DFT results

With GGA-PBEsol, we obtain for B3 magnesium selenide (P = 1.5 GPa) an isotropic shear modulus μ (Hill approximation) of 14.17 GPa, an E$_{Hill}$ of 39.10 GPa, a single-crystal elastic constant C11 of 64.16 GPa, a single-crystal elastic constant C12 of 49.21 GPa and a single-crystal elastic constant C44 of 21.71 GPa. Calculations on SrZn4Pd (P-6m2) with SevenNet-l3i5 (machine-learned potential) yield an isotropic shear modulus μ (Hill approximation) of 18.80 GPa, an E$_{Hill}$ of 51.41 GPa, a maximum zone-centre vibrational frequency of the computational cell of 204.3 1/cm, a formation energy referenced to the P6/mmm phases of SrZn$_5$ and SrPd$_5$ of -160.6 meV per atom, a ν$_H$ of 0.368 and an isotropic aggregate V$_P$ of 3.691 km s⁻¹.